DFT results

Calculations on dissociative electron attachment to gas-phase Al(OH)$_{2}$ forming OH⁻ and Al(OH) with B2GP-PLYP-D3(BJ)//ωB97X-D3(BJ) (remark: not checked against measurements) yield a thermochemical threshold energy at 0 K of 1.65 eV. With PBE0-D3(BJ)/SMD//B3LYP-D4, we obtain for the aqueous reaction H9FN6Si4 (SMILES F[Si]12N[SiH]3N[SiH](N[SiH](N3)N1)N2) + H2O → H11FN6OSi4 (SMILES N[SiH]1N[SiH]2N[SiH](N1)N[Si](O)(F)N2) (pure water as a continuum only, non-dissociated solutes at 1 mol/L) (remark: checked against only a few measurements) a Gibbs energy of reaction at 25 °C of -91.2 kJ/mol.